Simulation summary

intermetallic TiTaMoRu₃ (space group No. 156)
functional: GGA-PBEsol
lowest zone-center optical phonon frequency (negative if imaginary): 92.78 cm-1

Ba2Pd (space group I4/mmm)
functional: HSE
lowest zone-center optical phonon frequency (negative if imaginary): 22.67 cm-1

NaH4WNS4 (space group I-4)
functional: PET-MAD-S 1.6+D3(BJ) (machine-learned potential)
lowest zone-center optical phonon frequency (negative if imaginary): -35.67 cm-1

vanadium nickel silicide (VNiSi) (space group No. 74)
functional: HSE
lowest zone-center optical phonon frequency (negative if imaginary): 123.6 cm-1